First-principles data

compound, system, method, remark, result
RhCl(PF3)2* → Rh(PF3)2* + Cl* on Rh(211) precovered with 4.5 Si/nm², lateral cell area: 1.78 nm², harmonic transition-state theory on RPBE//rev-vdW-DF2, "the barrier may be far too high, as the path may not begin at the reactant's lowest pose; the barrier may be far too high, as the top wasn't joined to the reactant; no saddle, as the path falls straight to the products; may be too fast, as any rise to the separated fragments isn't counted", reactive sticking coefficient at 300 °C (log10) 0.0
CH3CH(CH3)OH* → CH3C(CH3)OH* + H* on Mo(110) precovered with 10.7 O/nm², lateral cell area: 1.12 nm², harmonic transition-state theory on rev-vdW-DF2, "this method missed its lab check on clean surfaces' barriers; the layer has a lower arrangement that the search missed; any barrier to entering the layer is left out; may be too fast, as any rise to the separated fragments isn't counted", "log10(sr) at 300 °C, with sr the reactive sticking coefficient without blocking by the layer -4.7"